1. V2TiN3 (space group Immm, no. 71): DFT (r2SCAN) bulk elastic modulus 270 GPa
2. Ca3N2 (space group P-1, no. 2): PBEsol, for its lowest face surface energy γ 0.18 J m-2, work function 2.22 eV
3. InAsO4 (space group Pbcn, no. 60): r2SCAN+rVV10 net spin moment 0.00 μB per atom
4. Cu4LiO5 (space group I4/m, no. 87): DFT (PBEsol) net spin moment 0.00 μB per atom
5. Ir2FeGa (space group Fm-3m), (110) surface: DFT (r2SCAN) γ_surf 1.92 J m-2
6. Nb3Al4O14 (space group P-1, no. 2), (010) surface plane, on: anion: DFT (r2SCAN) E_ads(H) on an anion -3.16 eV
7. Ni2SrP4 (space group I4/mmm, no. 139), (211) surface plane, spin-unpolarized: DFT (r2SCAN) γ_surf 0.73 J m-2
8. GdCuHg10Se4S8 (space group P1): r2SCANh net spin moment 0.29 μB per atom
9. CdAgLi2C8 (space group P-6m2, no. 187), (0001) surface plane: DFT (r2SCAN) γ_surf 0.12 J m-2
10. tetragonal LaVO4 (space group I41/amd), interstitial H: r2SCAN, against HSE06's band edges position of the defect's donor level below E_CBM 1.00 eV, energy separation between the deepest defect level and the nearest band edge 1.00 eV, E_f(H_i⁺) at the VBM referenced to H2(g) -2.17 eV
11. Ga2Ta2C (space group P6_3/mmc, no. 194): r2SCAN+rVV10 bulk elastic modulus 173 GPa
12. wulfenite (MoPbO4): hybrid DFT (HSE06) calculated smallest direct gap 3.89 eV, calculated SOC-corrected band gap 3.59 eV
13. TlNi2GeO7As (space group P-3, no. 147): r2SCAN+U+rVV10 density ρ 6.30 g/cm³, energy relative to competing phases 30 meV atom⁻¹
14. Mg4Sr3ON4 (space group C2/m, no. 12): an estimate of Ce³⁺'s light (r2SCAN+U ΔSCF and a learned potential's force constants) estimated Stokes shift for trivalent cerium 0.17 eV, estimated bandwidth of each component of the Ce³⁺ emission doublet at room temperature 170 meV
15. TaCo2K3N4 (space group P-1, no. 2): DFT (r2SCAN) calculated VBM–CBM gap 1.10 eV
16. AlGaFeSe4 (space group P3m1, no. 156): hybrid DFT (HSE06) calculated VBM–CBM gap 1.43 eV